Calculated properties

DFT-PBEsol predicts that Sn_In in InGaSbAs [R3m] (1-in-7 replacement) (remark: doubtful) has a substitution energy of 0.35 eV.
WC gives neutral Ti_Si (7-fold site) in TiNiSi4 [R-3m] (24-atom cell, μ_i = μ_i(pure element)) (remark: doubtful: it includes the strain energy of another functional's geometry) a formation energy of 1.66 eV.
DFT-PBE gives Pt_Ag in AgCuIn4 [I422] (1-in-4 replacement) a density of states within about 0.4 eV of the Fermi level of 0.364 states/eV per atom.
DFT-PBEsol predicts that SnPBr [Cm] has a calculated band gap of 0.31 eV.
vdW-DF-C09 gives a sheet of LuVS6 [Pm] (1 ML) (remark: doubtful) a work function of 4.79 eV.
revPBE predicts that Ag2LuB6 [Cmmm] has a density of states within about 0.4 eV of the Fermi level of 0.275 states/eV per atom.
DFT-PBE predicts that In2GaAlSb4(010) [Cm] (film thickness 9.1 Å) has an ionization potential of 4.64 eV.
PBE0@PBE predicts that In2AlGa3N6 [Cm] has a calculated band gap of 2.58 eV.